{"formula": "cubic Al", "sg": "Fm-3m, no. 225", "case": "atomic oxygen adsorbed on the (111) surface, fcc-hollow adsorption of O midway between close-packed steps (type B, triangular microfacet), 3-fold coordinated by terrace Al, O–O spacing 8.5 Å in the step direction, unreconstructed vicinal (332) with 13.1 Å terraces", "xc": "DFT (PBEsol)", "remark": "converged only to about 0.04 eV", "work-function shift Δφ with respect to the clean surface [eV]": 0.00}
{"formula": "cubic Mo", "sg": "Im-3m, no. 229", "case": "atomic bromine adsorbed on the (110) surface, unreconstructed vicinal (5 4 -1) surface, steps along [1-11], terrace width 11.5 Å, one Br per 8.1 Å of step length, Br at a step site, bound to 2 step-edge Mo", "xc": "DFT (PBEsol)", "remark": "converged only to about 0.04 eV", "work-function shift Δφ with respect to the clean surface [eV]": 0.12}
{"formula": "hexagonal Ru", "sg": "P63/mmc, no. 194", "case": "atomic sulfur adsorbed on the (0001) surface, (01-19) vicinal, no reconstruction, step B (close-packed, triangular microfacet), alternating A/B steps, average terrace width 10.5 Å, S* in a mid-terrace fcc hollow, CN = 3 (terrace Ru), 1 S/8.1 Å of step", "xc": "DFT (PBEsol)", "remark": "converged only to about 0.04 eV", "work-function shift Δφ with respect to the clean surface [eV]": 0.03}
{"formula": "cubic AlRu", "sg": "Pm-3m, no. 221", "case": "atomic chlorine adsorbed on the (110) surface, bulk-terminated stepped (5 4 -1) surface, step edge along [1-11], terrace width 10.9 Å, one Cl per 10.3 Å of step length, step site coordinated to 1 Ru at the foot of the step, 1 Ru on the terrace and 1 Ru at the step edge", "xc": "DFT (PBEsol)", "remark": "converged only to about 0.04 eV", "work-function shift Δφ with respect to the clean surface [eV]": -0.03}
{"formula": "cubic Ir", "sg": "Fm-3m, no. 225", "case": "Ag solute atom at the (111) surface, Ag adatom attached to the close-packed B-type step (triangular microfacet) of unreconstructed vicinal (332), terrace width 12.5 Å, one Ag per 8.1 Å of step", "xc": "DFT (PBEsol)", "remark": "converged only to about 0.04 eV", "work-function shift Δφ with respect to the clean surface [eV]": -0.18}
{"formula": "Cu", "sg": "Fm-3m", "case": "solute Ga on the (111) surface, unreconstructed, with the B step (close-packed, with a triangular microfacet), on the vicinal (332) surface with terraces 11.7 Å wide, one Ga per 7.6 Å of step, with Ga in place of a top-layer Cu atom in the terrace's middle", "xc": "DFT (PBEsol)", "remark": "converged only to about 0.04 eV", "work-function shift Δφ with respect to the clean surface [eV]": -0.01}